adsorbed I atom on CoSi2(110) with mixed Co–Si termination by rev-vdW-DF2 → shortest bond from adsorbate I to surface Co 2.65 Å, shortest bond from adsorbate I to surface Si 2.70 Å